First-principles data

According to r²SCAN+rVV10, the reaction AlEt3 → AlEt2* + Et* (AlEt3 = triethylaluminium) at a full inhibitor layer of butanethiol (bound by BuSH → C4H9S* + ½ H2; 5.9 per nm²) on bare Mo(110) surface (1.54 nm² of surface per supercell) (remark: not checked against measurements; a higher saddle may lie on the way; an unconfirmed saddle; the inhibitors move aside, over an unknown barrier) has a transition-state energy relative to the separated reactants of 2.60 eV, an activation energy from the adsorbed state of 3.15 eV and a change in transition-state energy due to the inhibitor (inhibited − uninhibited, most favorable site on each) of 5.10 eV.

According to rev-vdW-DF2//r²SCAN+rVV10, the reaction Ru(tmm)(CO)3 → C7H5O3Ru* + H* (by C-H scission; Ru(tmm)(CO)3 = tricarbonyl(trimethylenemethane)ruthenium) at a full inhibitor layer of butanethiol (bound by BuSH → C4H9S* + ½ H2; 5.7 per nm²) on bare Ru(0001) surface (1.57 nm² of surface per supercell) (remark: not checked against measurements; from a constrained structure, not a true saddle; the inhibitors move aside, over an unknown barrier) has a transition-state energy relative to the separated reactants of 4.75 eV, an activation energy from the adsorbed state of 5.05 eV and a change in transition-state energy due to the inhibitor (inhibited − uninhibited, most favorable site on each) of 7.78 eV.

At the r²SCAN on r²SCAN+rVV10 geometries level, the reaction Si-H + NH3 → Si-NH2 + H2 of one molecule with one Si-H bond in a-SiN:H with 20 at.% H (Si₄₄N₆₂H₂₆ model) (single site chosen for low product energy, bond length: 1.49 Å, attacked Si coordination: 1 H + 3 N, leaving H coordination: 1 Si) (remark: barely checked against measurements; the glass is a bond-switching model; probably about 0.2 eV too low, to judge by coupled cluster on molecules) shows an E_TS (vs. free gas + empty glass) of 2.25 eV and a transition-state energy above the molecule's lowest state beside the bond of 2.71 eV.

At the optB88-vdW//r²SCAN+rVV10 level, the reaction Mo(CO)6 → Mo(CO)5* + CO at a full inhibitor layer of trichloro(propyl)silane (bound by Si(nPr)Cl3 + H* → SiC3H7Cl2* + HCl; 2.6 per nm²) on a-Si₃N₄ with 4.3 NH₂/nm² and 4.3 NH/nm² (1.16 nm² of surface per supercell) (remark: not checked against measurements; its edge-sharing tetrahedra may be unusually reactive; one patch of a glass that a learned potential made; the slab has a lower form) shows a transition-state energy relative to the separated reactants of 1.63 eV, an activation energy from the adsorbed state of 2.44 eV, a change in transition-state energy due to the inhibitor (inhibited − uninhibited, most favorable site on each) of 1.20 eV, an energy of the adsorbed products relative to the separated reactants of 0.94 eV and a ΔE_r for non-interacting reactants going to non-interacting products of 0.96 eV.

At the optB88-vdW//r²SCAN+rVV10 level, the reaction [C4H9S]* + Mo(cht)(CO)3 → [C4H9S]Mo(cht)(CO)2* + CO (Mo(cht)(CO)3 = tricarbonyl(cycloheptatriene)molybdenum) at a full inhibitor layer of butanethiol (bound by BuSH → C4H9S* + ½ H2; 5.6 per nm²) on bare TiN(100) (1.78 nm² cell) (remark: not checked against measurements; from a constrained structure, not a true saddle; the reference layer relaxed to a lower form) shows a transition-state energy relative to the separated reactants of 4.87 eV.

At the HSE06-D3(BJ)//r²SCAN+rVV10 level, the reaction O-H* + Hf(NMe2)4 → O-Hf(NMe2)3* + HNMe2 (Hf(NMe2)4 = tetrakis(dimethylamido)hafnium) at a full inhibitor layer of (3-aminopropyl)triethoxysilane (bound by APTES + H* → SiC7H18NO2* + C2H6O; 1.4 per nm²) on amorphous SiO₂ surface with an OH density of 4.1 nm⁻² (1.45 nm² of surface per supercell) (remark: not checked against measurements; from a constrained structure, not a true saddle; one patch of a glass that a learned potential made; the slab has a lower form) shows a transition-state energy relative to the separated reactants of -0.21 eV and an activation energy from the adsorbed state of 0.52 eV.

At the r²SCAN+rVV10 level, the reaction AlMe2(OiPr) → AlMe(OiPr)* + Me* (AlMe2(OiPr) = isopropoxodimethylaluminium) at a full inhibitor layer of acetylacetone (enol) (bound by Hacac → C5H7O2* + ½ H2; 2.7 per nm²) on bare W(110) surface (1.48 nm² of surface per supercell) (remark: not checked against measurements; from a constrained structure, not a true saddle) shows a transition-state energy relative to the separated reactants of 0.31 eV, an activation energy from the adsorbed state of 0.91 eV and a change in transition-state energy due to the inhibitor (inhibited − uninhibited, most favorable site on each) of 3.29 eV.

According to rev-vdW-DF2 on r²SCAN+rVV10 geometries, the reaction Si-H + HBr → Si-Br + H2 of one molecule with one Si-H bond in Si₃₆N₂₂C₂₈H₅₄ model of a-SiCN:H at 39 at% H (single site chosen for low product energy, bond length: 1.49 Å, attacked Si coordination: 1 H + 3 N, leaving H coordination: 1 Si) (remark: barely checked against measurements; the glass is a bond-switching model; other bonds change too; probably about 0.2 eV too low, to judge by coupled cluster on molecules) has an E_TS (vs. free gas + empty glass) of 0.92 eV and a transition-state energy above the molecule's lowest state beside the bond of 0.60 eV.

According to rev-vdW-DF2//r²SCAN+rVV10, the reaction O-H* + MoO2Cl2 → O-MoO2Cl* + HCl at a full inhibitor layer of butanethiol (bound by BuSH + OH* → C4H9S* + H2O; 3.0 per nm²), less one molecule per cell, on hydroxylated m-ZrO₂(-111) slab carrying 4.5 bridging OH per nm² (1.33 nm² of surface per supercell) (remark: not checked against measurements; from a constrained structure, not a true saddle; the products lie above the transition state) has a transition-state energy relative to the separated reactants of -0.78 eV and a change in transition-state energy due to the inhibitor (inhibited − uninhibited, most favorable site on each) of 0.93 eV.

At the rev-vdW-DF2//r²SCAN+rVV10 level, the reaction [C6H5N]H* + RuO4 → [C6H5N]ORuO2(OH)* at a full inhibitor layer of aniline (bound by aniline → C6H6N* + ½ H2; 5.4 per nm²), less one molecule per cell, on bare Cu(111) surface (1.48 nm² of surface per supercell) (remark: not checked against measurements) shows a transition-state energy relative to the separated reactants of 0.30 eV and an energy of the adsorbed products relative to the separated reactants of -1.44 eV.

According to optB88-vdW//r²SCAN+rVV10, the reaction O-[C4H12NSi]* + Hf(NMe2)4 → O-Hf(NMe2)3* + [C4H12NSi]NMe2 (Hf(NMe2)4 = tetrakis(dimethylamido)hafnium) at a full inhibitor layer of bis(dimethylamino)dimethylsilane (bound by SiMe2(NMe2)2 + H* → SiC4H12N* + C2H7N; 1.8 per nm²) on amorphous Al₂O₃ surface with an OH density of 7.2 nm⁻² (1.11 nm² of surface per supercell) (remark: not checked against measurements; from a constrained structure, not a true saddle; one patch of a glass that a learned potential made; the slab has a lower form) has a transition-state energy relative to the separated reactants of 1.33 eV and an activation energy from the adsorbed state of 2.18 eV.

At the ωB97M-V//r²SCAN+rVV10 level, the reaction O-H* + Hf(OtBu)4 → O-Hf(OtBu)3* + tBuOH (Hf(OtBu)4 = tetrakis(tert-butoxo)hafnium) at a full inhibitor layer of trimethoxy(propyl)silane (bound by Si(nPr)(OMe)3 + H* → SiC5H13O2* + CH4O; 2.5 per nm²) on amorphous HfO₂ surface with an OH density of 6.7 nm⁻² (1.19 nm² of surface per supercell) (remark: not checked against measurements; from a constrained structure, not a true saddle; one patch of a glass that a learned potential made) shows a transition-state energy relative to the separated reactants of 3.17 eV and a change in transition-state energy due to the inhibitor (inhibited − uninhibited, most favorable site on each) of 5.29 eV.